DFT results

| Crystal | Symmetry | System | Method | Remark | Result | lab value |
|---|---|---|---|---|---|---|
| orthorhombic NbRh5 | Cmmm, orthorhombic | - | HSE06 | - | density of states N(E) averaged over approximately E_F ± 0.2 eV 0.496 states/eV per atom; Voigt–Reuss–Hill shear modulus 158.9 GPa; aggregate Young's modulus Y (VRH) 400.9 GPa; Poisson's ratio ν_H in the Hill approximation 0.262; isotropic aggregate V_P 6.409 km/s; shear sound speed (polycrystalline) 3.642 km/s | - |
| orthorhombic Y2S2Se | Immm, orthorhombic | - | r2SCAN | without LO-TO splitting | highest Γ-point phonon frequency 308 cm^-1 | - |
| monoclinic AlGaTe3 | Cc, monoclinic | (100) plane strained biaxially by +1% | PET-OMat-S (machine-learned potential) | - | min. optical phonon freq. at Γ (imag. as negative) 35.10 cm^-1 | - |
| orthorhombic HgZn2SSe2 | Imm2, orthorhombic | - | mBJ | - | hole effective mass (harmonic mean over directions) 0.406 m₀ | - |
| hexagonal RhSb | P63/mmc, hexagonal | - | r²SCAN+SOC | - | density of states N(E) averaged over approximately E_F ± 0.2 eV 0.455 states/eV per atom; mean carrier speed at the Fermi energy 7.532 10⁵ m/s | - |
| beta-gallium(III) oxide | C2/m, monoclinic | - | r2SCAN | - | average κ_L at 300 K 18.19 W/m·K; isotopically pure lattice thermal conductivity κ_pure at 300 K, averaged over x, y and z 18.38 W/m·K | thermal conductivity = 21 W/(m K) (β) |
| monoclinic ordered CdGeP1.5Sb0.5 | C2, monoclinic | - | r²SCAN+rVV10 | - | hole effective mass (harmonic mean over directions) 0.133 m₀ | - |
| orthorhombic ordered In0.75Ga0.25Sb0.25As0.75 | Amm2, orthorhombic | (100) plane strained biaxially by +2.4% | r2SCAN | without LO-TO splitting | highest Γ-point phonon frequency 215 cm^-1 | - |
| monoclinic Lu2Sc2N2O3 | Cm, monoclinic | - | r2SCAN | - | mean high-frequency relative permittivity 5.221; long-wavelength refractive index n_∞ averaged over polarisation directions 2.285 | - |
| tetragonal Ga7PSb6 | I-4m2, tetragonal | - | BEEF-vdW | - | enthalpy of formation -0.17 eV/atom | - |
| AgGaS2 | P3m1 | - | vdW-DF3-opt1 | - | calculated bandgap 0.68 eV | AgGaS2 (phase not stated): band gap = 2.7 eV (direct) |
| rhombohedral Ba2SrMn2O8 | R-3m, rhombohedral | - | HSE12 | - | V/N 15.0 Å³/atom | - |